Simulation summary

- uncovered Cu(111) substrate, one impact of a neutral 25 eV H atom, normally incident, aimed 0.71 Å from one top-layer Cu atom and 1.90 Å from another, substrate temperature 0 K, depths relative to the highest substrate atom, negative above it: r2SCAN molecular dynamics (remark: the total energy wasn't well conserved; one trajectory, not a mean; leaves out the loss to the electrons, which may be larger) kinetic energy of the projectile (at 0.1 fs) 25.09 eV, kinetic energy of the projectile (at 1 fs) 26.05 eV, kinetic energy of the projectile (at 1.9 fs) 27.10 eV, kinetic energy of the projectile (at 2.8 fs) 25.29 eV, kinetic energy of the projectile (at 3.8 fs) 18.40 eV, kinetic energy of the projectile (at 4.8 fs) 25.46 eV
- bare Mo(110), one impact of a neutral 25 eV Ar atom, incident along the normal, on a line that passes 1.56 Å from Mo at the top and 1.68 Å from Mo at the top, slab at 0 K, depths below the host's highest atom, negative above it: r2SCAN molecular dynamics (remark: one trajectory, not a mean) kinetic energy of the projectile (at 1.2 fs) 25.03 eV, kinetic energy of the projectile (at 7.1 fs) 24.98 eV, kinetic energy of the projectile (at 13 fs) 24.62 eV, kinetic energy of the projectile (at 19 fs) 23.48 eV, kinetic energy of the projectile (at 25.3 fs) 19.55 eV, kinetic energy of the projectile (at 32.8 fs) 9.37 eV
- uncovered Pt(111) substrate, one impact of a neutral 14.3 eV Xe atom, 45° off normal, 0 K slab, initial line of flight 0.88 and 1.29 Å from two Pt atoms of the top layer, depth z positive into the slab from the outermost host atom: r2SCAN molecular dynamics (remark: one trajectory, not a mean) kinetic energy of the projectile (at 88.2 fs) 4.85 eV, kinetic energy of the projectile (at 96.3 fs) 4.40 eV, kinetic energy of the projectile (at 142.2 fs) 6.12 eV, kinetic energy of the projectile (at 185.2 fs) 6.26 eV, kinetic energy of the projectile (at 206.6 fs) 6.22 eV, kinetic energy of the projectile (at 249.8 fs) 6.15 eV
- C(0001) (graphite), one impact of a neutral 42 eV Ar atom, incident along the normal, aimed at a point 0.1 Å from the highest C atom, on a line that passes 0.10 Å from C at the top and 1.36 Å from C at the top, slab at 0 K, depths below the host's highest atom, negative above it: r2SCAN molecular dynamics (remark: one trajectory, not a mean) kinetic energy of the projectile (at 59 fs) 0.80 eV, kinetic energy of the projectile (at 74.6 fs) 7.57 eV, kinetic energy of the projectile (at 84.2 fs) 8.98 eV, kinetic energy of the projectile (at 94.1 fs) 9.10 eV
- bare W(100), one impact of a neutral 25 eV He atom, incident along the normal, on a line that passes 0.42 Å from W at the top and 1.76 Å from W 1.5 Å below the top, slab at 0 K, depths below the host's highest atom, negative above it: r2SCAN molecular dynamics (remark: one trajectory, not a mean) kinetic energy of the projectile (at 13 fs) 22.46 eV, kinetic energy of the projectile (at 15 fs) 23.14 eV, kinetic energy of the projectile (at 16.9 fs) 23.40 eV, kinetic energy of the projectile (at 20.8 fs) 23.50 eV, kinetic energy of the projectile (at 22.7 fs) 23.52 eV